First-principles data

## Rb4IrO4 (I4/m), (100) slab, d_slab = 4.1 Å
HISS results
remark: not the ground state
VBM depth below vacuum: 2.83 eV

## VMoNbS6, two-dimensional structure
N12 results
computed largest energy gap near the Fermi level: 0.932 eV
computed E_LUMO − E_HOMO: 0.000 eV

## Mg4RhAg (P4/mmm), Cu_Ag center, on 1 of 4 sublattice sites
PET-OMat-S (machine-learned potential) results
energy of substitution: 0.34 eV

## Sc2Mn3Ge (P6_3/mmc), (10-10) slab, d_slab = 8.5 Å
r2SCAN meta-GGA results
magnetic moment: 1.19 μB per atom